Computed values

Crystal	Space group	Case	Method	Maximum host-atom displacement [Å]
Ca2NbPt3Ge4	P-4m2	neutral H at an interstitial site, 30-atom host supercell	DFT (r2SCAN)	0.088
MnNiCl6	P-31m	neutral interstitial Cl, 24-atom host supercell	r²SCAN+rVV10	0.671
CdGeTeO6	P312	neutral interstitial Te, 27-atom host supercell	hybrid DFT (HSE06)	1.308
HfCoNi4	F-43m	neutral He at an interstitial site, 24-atom host supercell	DFT-PBEsol	0.459
LiYB4H16	P-42m	neutral F interstitial, 44-atom cell	r²SCAN+D3(BJ)	0.693
Mg4ZrNb3N8	R-3m	neutral N interstitial, 32-atom cell	DFT (r2SCAN)	0.885
AuSnSb	F-43m	neutral interstitial Au, 24-atom host supercell	DFT (r2SCAN)	0.092
B6P5Sb	Cm	neutral Cu interstitial, 48-atom cell	DFT (r2SCAN)	0.117
Yb4Os7Ge6	Im-3m	neutral B interstitial, 34-atom cell	DFT (r2SCAN)	0.295
CaCuW2O8	P-1	neutral O vacancy (site 3 of 4), 36-atom cell	DFT (r2SCAN)	0.793
CsVP2S7	C2	neutral S monovacancy (site 2 of 4), 33-atom host supercell	hybrid DFT (HSE06)	0.391
Sn2Si6C5Ge3	Pm	neutral Si vacancy (site 6 of 6), 32-atom cell	DFT (r2SCAN)	2.152
glaserite-type Rb3LuP2O8	-	neutral P monovacancy, 42-atom host supercell	DFT (r2SCAN)	2.413
CdPd3O4	Pm-3n	neutral Cd interstitial, 32-atom cell	DFT (r2SCAN)	1.959
In5GaP6	C222	neutral P interstitial, 24-atom cell	DFT (r2SCAN)	1.041
SrPtIn4	P21/m	neutral O interstitial, 24-atom cell	DFT-PBEsol	0.354